Task: estimate the MACE-MPA-0 (machine-learned potential) result for Ba2AuP (Fm-3m) (+0.75% (111) biaxial strain).
Answer: strain energy per atom 0.538 meV/atom and mean in-plane normal stress in the tension-positive convention 0.360 GPa

Task: estimate the r2SCAN meta-GGA result for Sr4HfPbO8 (P2/m) (+4.5% shear strain between [001] and [010]).
Answer: strain energy per atom 6.158 meV/atom and σ_shear 2.875 GPa

Q: What does r²SCAN-L give for In3GaP2As2 (Amm2) (+2.25% shear strain between [100] and [010])?
A: The strain energy per atom is 0.833 meV/atom and the σ_shear is 0.473 GPa.

Q: What does r2SCAN meta-GGA give for CdZnSSe (R3m) (-1.5% uniaxial strain along [0001])?
A: The strain energy per atom is 1.670 meV/atom and the uniaxial stress (+ tensile, − compressive) is -1.358 GPa.

Task: estimate the PET-OMat-S (machine-learned potential) result for 2H-elemental silver (under +2.25% shear between [0001] and [11-20]).
Answer: strain energy per atom 0.671 meV/atom and σ_shear 0.496 GPa

Q: What does r2SCAN meta-GGA give for AgBiF4 (I41/amd) (+1.6% (001) biaxial strain)?
A: The strain energy per atom is 2.814 meV/atom and the mean in-plane normal stress in the tension-positive convention is 1.848 GPa.

Q: What does DFT (PBEsol) give for Ag2CdGeS4 (I-42m) (under uniaxial strain of +2% in the [100] direction, other dimensions fixed)?
A: The strain energy per atom is 2.185 meV/atom and the uniaxial stress (+ tensile, − compressive) is 1.556 GPa.

Q: What does MACE-MPA-0 (machine-learned potential) give for Nb5Mo (Cmmm) (-2.4% uniaxial deformation along [010])?
A: The strain energy per atom is 1.012 meV/atom and the uniaxial stress (+ tensile, − compressive) is -1.046 GPa.

Q: What does DFT (PBEsol) give for α′-Ag3In (Pm-3m) (+3.6% shear strain between [110] and [001]) (remark: doubtful)?
A: The strain energy per atom is 1.264 meV/atom.

Q: What does PET-MAD-S 1.6+D3(BJ) (machine-learned potential) give for Sn3SeS5 (P3m1) (+0.75% (0001) biaxial strain)?
A: The strain energy per atom is 1.305 meV/atom and the mean in-plane normal stress in the tension-positive convention is 1.173 GPa.

Q: What does DFT (PBEsol) give for orthorhombic cadmium orthostannate (-1.2% (100) biaxial strain)?
A: The strain energy per atom is 2.652 meV/atom and the mean in-plane normal stress in the tension-positive convention is -2.836 GPa.

Task: estimate the r2SCAN meta-GGA result for LaTaO4 (Cmc21) (-3.6% biaxial strain in the (010) plane).
Answer: strain energy per atom 46.71 meV/atom and mean in-plane normal stress in the tension-positive convention -15.58 GPa

Task: estimate the Buckingham (force field) result for titania-II (Pbcn) (-1% (001) biaxial strain).
Answer: strain energy per atom 2.570 meV/atom and mean in-plane normal stress in the tension-positive convention -4.204 GPa

Task: estimate the r²SCAN+rVV10 result for Cs2PbBr4 (C2/m) ((010) biaxial strain, ε∥ = +2%, ε⊥ = 0).
Answer: strain energy per atom 3.908 meV/atom and mean in-plane normal stress in the tension-positive convention 0.766 GPa

Task: estimate the WC result for Na2ZnSiS2Se2 (Fmm2) (+1.2% biaxial strain in the (010) plane).
Answer: strain energy per atom 1.899 meV/atom and mean in-plane normal stress in the tension-positive convention 1.073 GPa

Q: What does r2SCAN meta-GGA give for Al3P2As (Imm2) (+0.5% (100) biaxial strain)?
A: The strain energy per atom is 0.592 meV/atom and the mean in-plane normal stress in the tension-positive convention is 0.900 GPa.